DFT results

[r²SCAN+rVV10] Tl₃LaSb₂Te₆ (C2/m, #12): volume = 34.8 Å3/atom
[r²SCAN] Er₂NiAs₂ (P6₃/mmc, #194): Im ε_inter at ħω = 0.5 eV = 1.5, Im ε_inter at ħω = 0.75 eV = 7.3, Im ε_inter at ħω = 1 eV = 15, Im ε_inter at ħω = 1.25 eV = 22, Im ε_inter at ħω = 1.5 eV = 18, Im ε_inter at ħω = 2 eV = 8.7